MgSeS in R3m was studied in HSE06+D3, where its calculated band gap equals 1.4 eV.

Mg4Zr13O30 in P-1 was studied in DD-RSH-CAM with spin-orbit coupling, where its calculated band gap equals 6.6 eV.

CaLa3Rh4O14 in Pmna was studied in r2SCAN, where its calculated band gap equals 0.0 eV.

GaSiTe in R-3m was studied in HSE06, where its calculated band gap equals 1.2 eV.